First-principles data

r²SCAN gives bismuth diffusion by exchange with a vacancy in Nb₂N (P3̄1m) (on the Nb sublattice, in a pair with one Nb vacancy) a Bader charge of Bi (at the transition state) of 0.02 e, a magnetic moment of Bi (at the transition state) of 0 μB, a relaxation volume (at the transition state) of 6.8 Å³, a shortest Bi-N distance (at the transition state) of 2.38 Å and a shortest Bi-Nb distance (at the transition state) of 2.89 Å.
r²SCAN predicts that Bi interstitial in hydrogenated amorphous silicon nitride (a-SiN:H, 20 at.% H) (defect charge +1, energetically preferred site of each cell, arithmetic mean over cells) (remark: the glass is a bond-switching model; the guest binds to a flaw of the glass in some cells) has a Bader charge of Bi of 0.85 e and a net spin moment of 0.0 μB.
r²SCAN predicts that an extra Bi atom in amorphous La2O3 (charge 0, mean over cells' lowest sites) (remark: a learned potential made the glass) has a Bader charge of Bi of 0.04 e and a net spin moment of 1 μB.
r²SCAN predicts that interstitial Bi in amorphous NbN (seeded in the largest open-volume sites and relaxed, site-averaged) (remark: a learned potential made the glass) has a Bader charge of Bi (at rest) of -0.43 e, a Bader volume of Bi (at rest) of 25.7 Å³, a magnetic moment of Bi (at rest) of 0 μB and a distance from Bi to its nearest atom (at rest) of 2.64 Å.
r²SCAN predicts that bismuth incorporated on the tungsten sublattice in W₂C (P3̄1m) has a Bader charge of Bi of 0.56 e, a magnetic moment of Bi of 0 μB, a relaxation volume of 11.0 Å³, a shortest Bi-C distance of 2.33 Å and a shortest Bi-W distance of 2.89 Å.
r²SCAN predicts that Bi on Ge's site next to Sn on Ge's site in diamond-cubic Ge (Fd-3m) (at the measured lattice, charge +1, atom: Bi with 3 Ge at 2.67 to 2.68 Å and 1 Sn at 2.81 Å, part of the defect) has a Bader charge of Bi (ground state) of -0.05 e.